formula; space group; case; functional; result
Te2Se; R3m; at 1 GPa; HSE06+D3(BJ); calculated electronic band gap 0.61 eV
AlGaCuHf; Pmmm; -; PET-OMAD-S (machine-learned potential); "Hill shear modulus 64.60 GPa; modulus of elasticity (Hill average) 162.7 GPa; Poisson's ratio (Voigt–Reuss–Hill average) 0.260; polycrystalline longitudinal elastic wave velocity v_l 4.681 km s⁻¹; aggregate shear-wave velocity V_S 2.668 km s⁻¹; Debye temperature from elastic wave velocities 354.1 K"
WHf2; C2/m; -; PBEsol; wavenumber of the lowest-lying optical phonon at the Brillouin zone centre (negative if imaginary) 63.60 cm^-1
Ca4S3Se; Pm-3m; -; r2SCAN; volume 24.0 Å³ per atom
V2ZrC; P63/mmc; -; PBEsol; volume 13.4 Å³ per atom
Mo5Sc; P4/mmm; -; HISS+SOC; volume 16.2 Å³ per atom
InCuAuPd; Pmmm; -; PET-OMat-S (machine-learned potential); formation energy -0.27 eV atom⁻¹
PtAsS; Pmn21; -; PBEsol; volume 18.1 Å³ per atom